Computed values

r²SCAN predicts that an O atom (bonded to 3 Ga; to 1 In and 3 Ga without the defect; 3.38 Å from the defect) at an O vacancy (charge +2; the missing O was bonded to 1 In and 2 Ga; nearest metals Ga at 2.1 Å, In at 2.2 Å, Ga at 2.4 Å, Zn at 3.0 Å and Ga at 3.0 Å) in amorphous InGaZnO4 quenched at 270 K/ps (remark: such values missed their lab check; a learned potential made the glass; includes a lasting rearrangement of the glass) has a ¹⁷O QCC (C_Q) of 4.18 MHz and an EFG tensor asymmetry of 0.80.
HSE06 on r2SCAN geometries gives an O atom (bonded to 4 In and 1 Zn; 3.86 Å from the defect) at an O vacancy (charge 0; the missing O was bonded to 2 Ga and 1 Zn; nearest metals Ga at 1.4 Å, Ga at 1.7 Å, Zn at 2.0 Å, Zn at 3.0 Å and In at 3.2 Å) in amorphous In-Ga-Zn oxide (In:Ga:Zn = 2:1:2) (remark: such values missed their lab check; a learned potential made the glass) a ¹⁷O QCC (C_Q) of 1.55 MHz.
r2SCAN with semicore states gives an O atom (bonded to 2 In and 2 Zn at 1.99 to 2.19 Å) in a-InGaZnO (In:Ga:Zn = 5:1:6) (sample 3, generated by quenching, no defect introduced) (remark: such values missed their lab check; a learned potential made the glass; the sign means little, as η is near 1) a ¹⁷O QCC (C_Q) of 3.25 MHz.
LAK on r2SCAN geometries predicts that an O atom (bonded to 2 In and 1 Ga at 1.81 to 2.10 Å) in a-InGaZnO (In:Ga:Zn = 1:1:2) (sample 6, generated by quenching, no defect introduced) (remark: such values missed their lab check; a learned potential made the glass) has a ¹⁷O QCC (C_Q) of 3.97 MHz.
r²SCAN predicts that an O atom (bonded to 4 In; 3.22 Å from the defect) at an O vacancy (charge 0; the missing O was bonded to 3 In; nearest metals In at 1.5 Å, In at 1.8 Å, In at 3.0 Å, In at 3.6 Å and In at 3.7 Å) in glassy In2O3 (remark: such values missed their lab check; a learned potential made the glass) has a ¹⁷O QCC (C_Q) of -1.86 MHz and an EFG tensor asymmetry of 0.76.
HSE06 on r2SCAN geometries predicts that an O atom (bonded to 2 Ga and 1 Zn; 3.28 Å from the defect) at an O vacancy holding one H (charge +1; as H on metal; the missing O was bonded to 2 Ga and 2 Zn; nearest metals Zn at 1.6 Å, Zn at 1.9 Å, Ga at 3.1 Å, Zn at 3.1 Å and Ga at 3.2 Å) in amorphous gallium-zinc oxide (1:1 Ga:Zn) (remark: such values missed their lab check; a learned potential made the glass; includes a lasting rearrangement of the glass) has a ¹⁷O QCC (C_Q) of 6.82 MHz.
LAK on r2SCAN geometries gives an O atom (bonded to 4 In; 3.36 Å from the defect) at an O vacancy (charge +2; the missing O was bonded to 3 In; nearest metals In at 2.2 Å, In at 2.4 Å, In at 2.6 Å, In at 3.2 Å and Zn at 3.3 Å) in amorphous In-Zn oxide (In:Zn = 2:1) (remark: such values missed their lab check; a learned potential made the glass) a ¹⁷O QCC (C_Q) of 0.98 MHz.
LAK on r2SCAN geometries predicts that an O atom (bonded to 2 Ga and 1 Zn; 3.03 Å from the defect) at interstitial H (charge +1; as a hydroxyl; nearest metals Ga at 2.4 Å, Ga at 2.6 Å, In at 2.6 Å, Ga at 2.8 Å and Ga at 2.9 Å) in a-InGaZnO (In:Ga:Zn = 1:4:1) (remark: such values missed their lab check; a learned potential made the glass; includes a lasting rearrangement of the glass; the sign means little, as η is near 1) has a ¹⁷O QCC (C_Q) of 4.09 MHz.
LAK on r2SCAN geometries gives an O atom (bonded to 3 In; to 4 In and 1 Ga without the defect; 3.53 Å from the defect) at an O vacancy holding two H (charge +2; as one H on metal and a hydroxyl; the missing O was bonded to 1 In and 2 Ga; nearest metals Ga at 1.8 Å, Ga at 1.9 Å, In at 2.4 Å, Ga at 3.4 Å and In at 3.8 Å) in amorphous indium-gallium oxide (1:1 In:Ga) (remark: such values missed their lab check; a learned potential made the glass) a ¹⁷O QCC (C_Q) of 5.06 MHz.
r²SCAN gives an O atom (bonded to 2 In and 2 Ga at 1.93 to 2.18 Å) in a-InGaZnO (In:Ga:Zn = 4:1:1) (sample 3, generated by quenching, no defect introduced) (remark: such values missed their lab check; a learned potential made the glass) a ¹⁷O QCC (C_Q) of -3.39 MHz and an EFG tensor asymmetry of 0.17.
LAK on r2SCAN geometries gives an O atom (bonded to 1 In and 3 Zn; 2.76 Å from the defect) at an O vacancy (charge +2; the missing O was bonded to 4 Zn; nearest metals Zn at 2.0 Å, Zn at 2.4 Å, Zn at 2.4 Å, Zn at 2.5 Å and Zn at 3.2 Å) in amorphous indium-zinc oxide (1:5 In:Zn) (remark: such values missed their lab check; a learned potential made the glass; includes a lasting rearrangement of the glass) a ¹⁷O QCC (C_Q) of -0.89 MHz.
LAK on r2SCAN geometries gives an O atom (bonded to 3 In and 1 Zn; 2.91 Å from the defect) at an O vacancy (charge 0; the missing O was bonded to 4 In; nearest metals In at 1.9 Å, In at 2.0 Å, In at 2.6 Å, In at 2.6 Å and In at 3.6 Å) in a-InGaZnO (In:Ga:Zn = 3:1:1) (remark: such values missed their lab check; a learned potential made the glass) a ¹⁷O QCC (C_Q) of 1.32 MHz.
LAK on r2SCAN geometries predicts that an O atom (bonded to 3 In and 1 Zn; 2.97 Å from the defect) at an O vacancy holding one H (charge +1; as H on metal; the missing O was bonded to 3 In and 1 Zn; nearest metals Zn at 1.8 Å, In at 2.1 Å, In at 2.5 Å, In at 2.6 Å and Zn at 3.6 Å) in a-InGaZnO (In:Ga:Zn = 3:1:2) (remark: such values missed their lab check; a learned potential made the glass) has a ¹⁷O QCC (C_Q) of 1.62 MHz.
LAK on r2SCAN geometries predicts that an O atom (bonded to 1 In and 2 Ga; 3.98 Å from the defect) at interstitial H (charge -1; as a hydroxyl; nearest metals Zn at 2.5 Å, Ga at 2.5 Å, In at 2.8 Å, Zn at 2.8 Å and In at 3.0 Å) in a-InGaZnO (In:Ga:Zn = 2:2:1) (remark: such values missed their lab check; a learned potential made the glass; metals trap two of the electrons, and in HSE06 such forms are almost never as stable as charge +1) has a ¹⁷O QCC (C_Q) of 4.49 MHz.
HSE06 on r2SCAN geometries predicts that an O atom (bonded to 3 In and 1 Zn; to 4 In without the defect; 2.44 Å from the defect) at an O vacancy holding two H (charge 0; as two H on metals; the missing O was bonded to 4 In; nearest metals In at 2.1 Å, In at 2.1 Å, In at 2.3 Å, In at 2.5 Å and In at 3.5 Å) in amorphous In-Zn oxide (In:Zn = 1:1) (remark: such values missed their lab check; a learned potential made the glass; includes a lasting rearrangement of the glass) has a ¹⁷O QCC (C_Q) of 2.72 MHz.
HSE06 on r2SCAN geometries gives an O atom (bonded to 1 In, 1 Ga and 1 Zn; 3.51 Å from the defect) at interstitial H (charge -1; as a hydroxyl; nearest metals Zn at 2.3 Å, Zn at 2.6 Å, Zn at 2.6 Å, In at 2.7 Å and Ga at 3.0 Å) in amorphous In-Ga-Zn oxide (In:Ga:Zn = 5:1:3) (remark: such values missed their lab check; a learned potential made the glass; it may ionize in a larger cell; metals trap two of the electrons, and in HSE06 such forms are almost never as stable as charge +1) a ¹⁷O QCC (C_Q) of 5.52 MHz.